| crystal | system | method | remark | EB of occupied level 8 (numbered from the HOMO, degenerate levels grouped) [eV] | EB of occupied level 9 (numbered from the HOMO, degenerate levels grouped) [eV] | EB of occupied level 10 (numbered from the HOMO, degenerate levels grouped) [eV] | EB of occupied level 11 (numbered from the HOMO, degenerate levels grouped) [eV] | EB of occupied level 12 (numbered from the HOMO, degenerate levels grouped) [eV] | EB of occupied level 13 (numbered from the HOMO, degenerate levels grouped) [eV] |
|---|---|---|---|---|---|---|---|---|---|
| gaseous SbCl2(OMe) | name: dichloro(methoxo)antimony | G0W0@ωB97X-D3(BJ)//ωB97X-D3(BJ) | not checked against measurements | 13.7 | 15.5 | 15.8 | 15.8 | 18.5 | 22.6 |